Simulation summary

Task: estimate the GGA-PBEsol result for ordered Mg₀.₅Cd₀.₅Te (P4/mmm, #123) (1 + 1 superlattice).
Answer: average volume per atom 26.4 A^3/atom

Q: What does GGA-PBEsol give for CaCoRuSiGe (P4mm, #99) (2 + 2 superlattice)?
A: The average volume per atom is 16.1 A^3/atom.

Task: estimate the PET-MAD-S 1.6 (machine-learned potential) result for ZnCdSe2 (R3m) (2 + 2 superlattice).
Answer: average volume per atom 25.7 A^3/atom

Task: estimate the GGA-PBEsol result for BaCo₃Pb₂ (P6/mmm, #191).
Answer: average volume per atom 19.7 A^3/atom

Q: What does GGA-PBEsol give for Ba2SrMgSe2S2 (Pm) (3 + 3 superlattice)?
A: The average volume per atom is 28.4 A^3/atom.

Task: estimate the GGA-PBEsol result for HfZrInN (P2/m, #10) (1 + 1 superlattice).
Answer: average volume per atom 16.7 A^3/atom

Q: What does PET-OMAD-S (machine-learned potential) give for Ba₃STeSe (P2/c, #13) (2 + 2 superlattice)?
A: The average volume per atom is 36.2 A^3/atom.

Q: What does HSE give for Cd2HfAlPd4 (P4/nmm) (2 + 2 superlattice)?
A: The average volume per atom is 16.6 A^3/atom.